- amorphous SiO2 with 4.1 OH groups/nm², C atom (in a molecule with no bond to the surface; bonded to 3 H and C; one of 6 alike) of intact adsorbed SiH2(NHtBu)2, 0.69 nm⁻² coverage: HSE06 ΔSCF on r2SCAN+rVV10 geometries (remark: its lab check passed, but had no case like this; one small patch, and a learned potential made the glass; the surface is metastable, as it has a lower form) carbon 1s ionisation energy referred to the adsorbate-free surface's vacuum level after calibration against a single measured line 289.89 eV